First-principles data

Crystal & Symmetry & System & Method & Remark & Result \\
\hline
manganese cobalt germanide (MnCo5Ge3) & #193 & Ni at the Co position (Ni_{Co}) (11-fold site), 1/20 substitution & BEEF-vdW & not the ground state; doubtful: the cells may differ in a second way, such as a distortion that only some of them made, so their differences needn't come from the stated change & D(E) averaged from about 0.4 eV below to about 0.4 eV above E_F 1.000 states/eV per atom; spin polarization around the Fermi energy -30.51 %; M_tot per cell 22.82 Bohr magnetons \\
Nb3Si2 & P4/mbm & Zn substituting for Nb (6-fold site), 1 in 18 & GAM & - & D(E) averaged from about 0.4 eV below to about 0.4 eV above E_F 0.521 states/eV per atom \\
barium calcium rhodium oxide (Ba3CaRh2O9) & #164 & Ni at the Rh position (Ni_{Rh}), 1/4 substitution & DFT (PBEsol) & doubtful & D(E) averaged from about 0.4 eV below to about 0.4 eV above E_F 0.456 states/eV per atom; M_tot per cell 6.849 Bohr magnetons; maximum atom-resolved spin moment 1.091 Bohr magnetons \\
manganese rhodium selenide (Mn2RhSe4) & #1 & neutral interstitial H atom (H_{i}), 35-atom host supercell & r2SCAN meta-GGA & - & D(E) averaged from about 0.4 eV below to about 0.4 eV above E_F 0.345 states/eV per atom; spin polarization around the Fermi energy -33.98 %; M_tot per cell 3.619 Bohr magnetons; maximum atom-resolved spin moment 4.295 Bohr magnetons \\
Sn3TiS4Te4 & #12 & neutral Te self-interstitial (Te_{i}), 36-atom host supercell & DFT-LDA & - & D(E) averaged from about 0.4 eV below to about 0.4 eV above E_F 0.429 states/eV per atom \\
Au7AgIn6Sn2 & Pmm2 & neutral Au vacancy (site 2 of 5), 32-atom cell & r2SCAN meta-GGA & - & D(E) averaged from about 0.4 eV below to about 0.4 eV above E_F 0.324 states/eV per atom \\
Sr-Zn compound SrZn11 & #141 & - & HSE03 & - & D(E) averaged from about 0.4 eV below to about 0.4 eV above E_F 0.184 states/eV per atom \\
Al5N4As & #8 & In at the Al position (In_{Al}) (next to 4 N), 1/15 substitution & HSE06 hybrid DFT & - & D(E) averaged from about 0.4 eV below to about 0.4 eV above E_F 0.068 states/eV per atom \\
manganese niobium sulfide (MnNb2S6) & - & neutral vacant S site (Vac_{S}) (site 1 of 3) in a sheet, 27-atom host supercell & r2SCAN meta-GGA & not the ground state & D(E) averaged from about 0.4 eV below to about 0.4 eV above E_F 0.261 states/eV per atom; spin polarization around the Fermi energy -2.95 %; M_tot per cell 8.995 Bohr magnetons; maximum atom-resolved spin moment 3.521 Bohr magnetons \\
lanthanum manganese aluminum carbide (LaMn2Al2C) & #123 & - & r2SCAN meta-GGA & - & D(E) averaged from about 0.4 eV below to about 0.4 eV above E_F 0.555 states/eV per atom; spin polarization around the Fermi energy 22.02 % \\
Sr-Mg-Au compound Sr3Mg4Au4 & #71 & neutral Mg-on-Sr antisite (Mg_{Sr}) (14-fold site), 33-atom host supercell & r2SCAN meta-GGA & - & D(E) averaged from about 0.4 eV below to about 0.4 eV above E_F 0.448 states/eV per atom \\
Y-Ru-Ni compound Y3Ru2Ni & #123 & neutral vacant Y site (Vac_{Y}) (14-fold site), 24-atom host supercell & HSE06 hybrid DFT & - & D(E) averaged from about 0.4 eV below to about 0.4 eV above E_F 0.494 states/eV per atom \\